Computed values

crystal, symmetry, functional, remark, result
Sn3N4, I-43d, GLLB-SC, doubtful, directionally averaged hole effective mass (harmonic mean) 0.988 m_e
rhombohedral CaSrO2, R-3m, GGA-PBE, -, directionally averaged hole effective mass (harmonic mean) 0.854 m_e; VRH shear modulus G 61.61 GPa; modulus of elasticity (Hill average) 151.5 GPa; stiffness matrix element C11 173.1 GPa; stiffness matrix element C12 53.95 GPa